Simulation summary

MnPdAs (space group F-43m) by r2SCAN → atomic volume 17.7 Å³/atom
GdFe$_4$B (21-30) (space group P6/mmm) by r2SCAN → specific surface energy 2.22 J/m2
MnFeAl (space group Pmmm) by r2SCAN → ΔE$_f$ -0.14 eV per atom
Ti$_4$InN$_2$ (space group Cmcm), neutral vacancy on the N sublattice, N-rich growth conditions by r2SCAN → E$_{form}$ 4.39 eV